Simulation summary

Compound, Symmetry, Case, Method, EA [eV], lab value
InSbSe3 (103), Pnma, "a half layer of Se termination above Se, In, Sb, Se, Sb, InSe, a half layer of Se and Se, from the bulk band edges", HSE06 hybrid DFT, 4.51, -
Ba3V4O13 (100), C2/c, "Ba termination above 2 O, from the bulk band edges", HSE06 hybrid DFT, 2.05, -
bismuth phosphate (BiPO4), P21/m, "(101) surface, O termination above O and BiP, from the bulk band edges", r2SCAN meta-GGA, 3.15, -
ordered SnTe0.2Se0.8 (100), I4, "Se termination above Sn, from the bulk band edges", HSE06 hybrid DFT, 3.87, -
CuInSeS, I212121, "(101) surface, ending in Cu over Se, from the bulk band edges", r2SCAN meta-GGA, 4.89, -
orthorhombic perovskite calcium titanate (001), -, "2 O termination above O, from the bulk band edges", HSE06 hybrid DFT, 3.29, -
cobalt antimony sulfide (CoSbS), Pbca, "(100) surface, SbS termination above Co, from the bulk band edges", HSE06 hybrid DFT, 4.01, -
Ag2InAlTe4, I-4, "(101) surface, ending in Ag over Te, from the bulk band edges", HSE06 hybrid DFT, 3.96, -
C-type yttrium oxide (111), -, "3 O termination above 3 O and 3 O, from the bulk band edges", r2SCAN meta-GGA, 1.51, Y2O3 (Ia-3): electron affinity 1.84 eV
Co(OH)2, C2/m, "(100) surface, ending in OH over Co, from the bulk band edges", r²SCAN+U+rVV10, 0.93, -
CsAuTe, Pmma, "(012) surface, ending in Te over Cs, from the bulk band edges", HSE06 hybrid DFT, 2.93, -
Ag2Ga2TeSe3 (110), C2, "Ag termination above Se, from the bulk band edges", r²SCAN+rVV10, 4.40, -